DFT results

1. PtNbGe (Pnma): DFT (PBEsol) formation energy -0.6 eV per atom
2. AlIn3O6 (R-3): r2SCAN meta-GGA formation energy -2.2 eV per atom
3. BaY2NiO5 (Immm): r2SCAN+U formation energy -3.1 eV per atom
4. Hf7SiO16 (Pc): r2SCAN meta-GGA formation energy -3.6 eV per atom